Compound  Space group  Case  Method  Remark  Result
Si3N4  -  Ca migration by the interstitial mechanism, β-phase, charge +2  r²SCAN  this method missed its lab check  E_mig for diffusion along [0 0 1] 0.16 eV
orthorhombic TiSi2  Fddd  migration of the Ni(Ti)–V(Ti) pair, C54  r²SCAN  -  migration barrier height along [1 1 0] 3.85 eV; energy at the top of the highest solute-atom jump 3.62 eV; upper bound on the migration barrier in the (0 0 1) plane 4.05 eV; activation barrier for 3D migration (upper bound) 4.10 eV
orthorhombic HfO2  Pca2_1  migration of the F(O)–V(O) pair, polar orthorhombic, q = +3  HSE06  The guest and the vacancy have formal charges of one sign, so they may repel, and be kept together only by the definition  migration barrier height along [0 0 1] 0.58 eV; energy at the top of the highest solute-atom jump 0.58 eV
GeO2  -  N migration by the interstitial mechanism, α-quartz, charge +3  r²SCAN  this method missed its lab check  E_mig for diffusion along [0 0 1] 1.14 eV
AlAs  -  Ge migration by the interstitial mechanism, zinc-blende, charge 0  RPA+ on r2SCAN's orbitals  r2SCAN's gap at that k-point is only 0.28 eV in one structure, and the RPA is unsure at small gaps  barrier to long-range migration in 3D 0.60 eV
BN  P63/mmc  Cr migration by the interstitial mechanism, hexagonal, charge 0  HSE06  At the highest saddle the closed shell isn't the lowest electronic state; If the spin changes on the way, to 4 unpaired electrons, the barrier in r2SCAN could be as low as 0.35 eV; If the spin changes on the way, to 4 unpaired electrons, the barrier in HSE06 could be as low as 0.19 eV; If the spin changes on the way, to 2 unpaired electrons, the barrier in r2SCAN in the smaller cell could be as low as 1.31 eV  E_m in the (0 0 1) plane 2.22 eV
ZrO2  -  Co interstitial migration, monoclinic, q = +2, unpaired electrons: 1  RPA+ on r2SCAN's orbitals  If the spin changes on the way, to 3 unpaired electrons, the barrier in r2SCAN could be as low as 2.90 eV; If the spin changes on the way, to 3 unpaired electrons, the barrier in HSE06 could be as low as 2.59 eV; this method missed its lab check  E_mig for diffusion along [1 0 1] 3.52 eV
Al2O3  -  migration of the Cl(O)–V(O) pair, corundum, q = +1  r²SCAN  At the highest saddle the closed shell isn't the lowest electronic state; this method missed its lab check  E_m in the (0 0 1) plane 4.98 eV
Ge  Fd-3m  Li migration by the interstitial mechanism, diamond-cubic, charge +1  r²SCAN  -  E_mig for 3D diffusion 0.47 eV
CaSnO3  Pnma  O migration by the vacancy mechanism, charge: -2, path: the easiest  r2SCAN on a learned potential's paths  -  migration energy barrier 0.71 eV
InGaAs2  -  Br interstitial migration, ordered zinc-blende, q = -1  RPA+ on HSE06's orbitals  The program warned of gap_may_close; not checked against measurements  E_m in the (0 0 1) plane 1.00 eV
cubic Y3Al5O12  Ia-3d  K interstitial migration, garnet, q = +1  HSE06  1 of the search's elastic bands or relaxations gave no result, which could hide a lower path  E_mig for 3D diffusion 1.15 eV